crystal; symmetry; theory; remark; formation energy per atom [eV/atom]
TaNbRh₂Pt₂Zn₂; C222; OFR2; -; -0.60
Zr₂AlSi₂; Immm; DFT-HSE06; -; -0.83
Ta₂NbCN₂; Ama2; DFT-HSE06; -; -0.99
BeCd₂Se₃; Cc; DFT-r2SCAN; -; -0.79
Se₄I₄Br₃Cl; P1; HSE06+D3(BJ); -; -0.29
Hg3S2Se; P-4m2; DFT-PBEsol; -; -0.20
BaLaZr₂O₆; P4/mmm; MACE-MPA-0 (machine-learned potential); -; -3.31
Hf₃Sn₂SSe₉; P3m1; r²SCAN+rVV10; -; -1.13
MoCoPt2; Cmcm; r²SCAN-L; doubtful: it includes the strain energy of another functional's geometry; -0.14
Lu3Zr; Pm-3m; rSCAN; doubtful: it includes the strain energy of another functional's geometry; 0.09
WNiPt3; Cm; PET-OMat-S (machine-learned potential); -; -0.28
MgTa₂Zr; P4mm; WC; -; 0.18